DFT-r2SCAN gives Rb3SrHg2F9 in P-3m1 an in-plane (ab) hole effective mass of 2.0 m_0 and a c-axis hole effective mass of 2.1 m_0.